Calculated properties

compound; space group; system; functional; remark; isotropic ¹¹⁹Sn hyperfine coupling a [MHz]; axial ¹¹⁹Sn hyperfine coupling b (A∥ = a + 2b) [MHz]
rutile SnO2; P42/mnm; Os on Sn's site, charge +1, spin 3/2, about D2h symmetry, nucleus: Sn with 6 O at 2.05 to 2.11 Å, 3.21 Å from the atom with the most spin, mean of 2 alike; PBEsol on HSE06 geometries; the isotropic part lacks core polarization; -308; -7.00